crystal; symmetry; case; method; remark; formation energy at the VBM for charge state +1 [eV]; formation energy at the VBM for charge state -1 [eV]
PrNaO₂; No. 141; substitutional fluorine on the oxygen site, in the growth that favours it most; r2SCAN with HSE06 band edges; further charges may be stable; -2.81; 6.83